Simulation summary

MS-B86bl gives orthorhombic Cd₂MgO₄Zn (No. 47) (remark: doubtful: the cell and its end members may not have kept one structure) a mixing energy relative to MgCd₃O₄ and MgZn₃O₄ in the Pmmm structure of 88.39 meV per atom.